Calculated properties

[revPBE+D3(BJ)] tetragonal AlGaSb2 [P-4m2]: mixing enthalpy with respect to F-43m GaSb and F-43m AlSb = 2.607 meV per atom